GGA-PBEsol gives the (110) surface of MgYPt2 (space group P4/mmm) (4.9 Å film) a density of states within about 0.2 eV of the Fermi energy of 0.423 states/eV per atom. HISS gives the (100) surface of MgGa2Al2 (space group I4/mmm) (8.2 Å film) (remark: doubtful) a density of states within about 0.2 eV of the Fermi energy of 0.289 states/eV per atom.